monoclinic CrSiS3 in C2/m by r2SCAN+rVV10 -> calculated band gap 1.59 eV
calcite-type FeBO3 in R-3c by HSE06 -> energy of formation -2.12 eV per atom
monoclinic zirconium tungstate in C2/c, wavelength: 193, thickness: 1200, diameter: 40, bias: 3, gap: HSE06, bands: semilocal by HSE06, with r2SCAN's spin-orbit correction -> calculated band gap in the photodiode 5.06 eV
rhombohedral BiGeTe3 in R-3 by r2SCAN+rVV10 -> volume 33.9 Å³ per atom
body-centered tetragonal boron nitride, carriers: holes by a thermal average over PBEsol's bands (fitted to HSE06's) -> holes' conductivity mass on HSE06's bands 0.846 mₑ
monoclinic HfSnO4 in Pc by DD-RSH-CAM with spin-orbit coupling -> calculated band gap 5.83 eV
tetragonal Cd2AsI in I-42d by r2SCAN -> shear modulus 10 GPa, Young's modulus 28 GPa
Ba2YSb3Te8 in P21/m by HSE06 -> calculated least direct gap 1.16 eV, calculated band gap with spin-orbit coupling 0.92 eV
cubic CsAuBr3 in Pm-3m by rev-vdW-DF2 -> energy of formation -0.88 eV per atom
orthorhombic Li3CdZn2In3As3P3 in Pmm2 by r2SCAN -> electronic permittivity by r2SCAN 10.98
rhombohedral Al2B3 in R-3m by LDA -> net moment 0.00 μB per atom
(110) orthorhombic LiPtRhO4 surface in Imma by r2SCAN -> surface energy 1.55 J/m²
LaAl2N3 in Cmc21 by r2SCAN+rVV10 -> volume 13.1 Å³ per atom
alpha-copper molybdate, temperature: 200 by Boltzmann equation in the hybrid HSE06 (remark: without scattering by spins) -> mean lattice thermal conductivity at 200 K by the Boltzmann equation in HSE06 1.51 W/(m K), lattice thermal conductivity in its worst direction at 200 K by the Boltzmann equation in HSE06 0.85 W/(m K), ratio of the best direction's lattice thermal conductivity to the worst's at 200 K by the Boltzmann equation in HSE06 2.63
rhombohedral Sn6Bi3Sb in R3m by r2SCAN+rVV10 -> bulk modulus 50 GPa
(21-31) hexagonal NH4Ga3F9 surface in P6_3mc by PBEsol (remark: perhaps lowered by a distortion) -> surface energy 0.01 J/m²
tetragonal Al2WO6 in P4_2/mnm, temperature: 300, grain: 20 by Boltzmann equation in r2SCAN -> mean lattice thermal conductivity at 300 K by the Boltzmann equation in r2SCAN 14.08 W/(m K), lattice thermal conductivity in its worst direction at 300 K by the Boltzmann equation in r2SCAN 12.93 W/(m K), ratio of the best direction's lattice thermal conductivity to the worst's at 300 K by the Boltzmann equation in r2SCAN 1.13, mean width of the phonons, as a share of their frequency, at 300 K by the Boltzmann equation in r2SCAN 1.43 %, share of the lattice thermal conductivity that is tunnelling between modes at 300 K by the Boltzmann equation in r2SCAN 4.18 %, mean lattice thermal conductivity in r2SCAN at 300 K in grains of 20 nm 5.2 W/(m K)
tetragonal Zr2Nb2In in I4/mmm by linear response in r2SCAN -> electron-phonon coupling λ 0.76
triclinic Li2CrW2O8 in P-1 by r2SCAN+U -> shear modulus 51 GPa, Young's modulus 133 GPa
trigonal SnBi2Sb2 in P-3m1, start: r²SCAN by G₀W₀@r2SCAN -> lifetime of electrons at 2 eV by G0W0 10.6 fs, inelastic mean free path of electrons at 2 eV by G0W0 9.6 nm, lifetime of holes at 2 eV by G0W0 20.1 fs, inelastic mean free path of holes at 2 eV by G0W0 13.2 nm, inelastic mean free path of electrons at 5 eV by G0W0 1.6 nm
trigonal WAsS2 in P3 by MPB, on r2SCAN+rVV10 with the gap of HSE06 -> least pitch of two waveguides at 1550 nm 997 nm
triclinic Gd9Ti6NbO28 in P1 by r2SCAN -> volume 12.5 Å³ per atom
Sc2CuZn in Fm-3m, (111) surface by r2SCAN+rVV10 -> surface energy 1.66 J/m²
monoclinic Hf2Rh5PtB in Cm by r2SCAN -> energy of formation -0.81 eV per atom
monoclinic K4Cu2O3 in C2/c by r2SCAN+U -> bulk modulus 30 GPa
orthorhombic TiVOs6B16 in Amm2 by r2SCAN -> density 10.96 g/cm³, energy above competing phases 41 meV/atom, cohesive energy 6.89 eV/atom, states at Fermi level 0.22 per eV per atom
Ga3Mo4Se10S in P321 by r2SCAN+rVV10 -> density 5.88 g/cm³, energy above competing phases 7 meV/atom, cohesive energy 4.25 eV/atom
(411) cubic PtGa4 surface in Im-3m by r2SCAN -> surface energy 0.08 J/m²
monoclinic Li2ScZrSb8O15N in C2 by r2SCAN+rVV10 -> bulk modulus 52 GPa
PaNi4As2 in P42/mnm by r2SCAN -> density 10.41 g/cm³, energy above competing phases -6 meV/atom, cohesive energy 4.94 eV/atom, states at Fermi level 0.61 per eV per atom
Na9Tl3Bi4 in Pm-3m by r2SCAN+rVV10 -> density 6.30 g/cm³, energy above competing phases 3 meV/atom, cohesive energy 2.11 eV/atom
trigonal LiY6Al3S14 in P3 by r2SCAN+rVV10 -> energy of formation -2.03 eV per atom